First-principles data

DFT (PBEsol) gives the S_O defect (next to 1 Hf, 1 Ti and 1 Zr) in ordered Hf0.5Zr0.25Ti0.25O2 (space group C222, no. 21) (1 of 32 replaced) a lattice parameter along the a axis of 5.571 Å, a b-axis length of 10.41 Å, a c-axis length of 5.579 Å, an average bond length at the dopant site (3 nearest neighbors) of 2.420 Å and a change in cell volume per atom of 1.126 %. DFT (PBEsol) predicts that the F_O defect (next to 2 Li and 1 Ta) in LiTaO3 (lithium tantalate) (space group Cmcm, no. 63) (F doping level: 16.7%) has a lattice parameter along the a axis of 6.211 Å, a b-axis length of 8.882 Å, a c-axis length of 5.533 Å, an average bond length at the dopant site (3 nearest neighbors) of 2.651 Å and a change in cell volume per atom of 9.209 %. DFT (LDA) gives HfZr2N3 (space group P-3m1, no. 164) a lattice parameter along the a axis of 3.185 Å, a c-axis length of 7.824 Å, a volumetric mass density of 9.732 g cm⁻³, a mean NN distance of 2.240 Å and a shortest interatomic distance of 2.225 Å. DFT (PBEsol) gives Sr substituting for Rb in RbLuF4 (space group R-3m) (1 in 4) a lattice parameter along the a axis of 3.924 Å, a c-axis length of 21.05 Å, an average bond length at the dopant site (6 nearest neighbors) of 2.456 Å and a change in cell volume per atom of -1.576 %.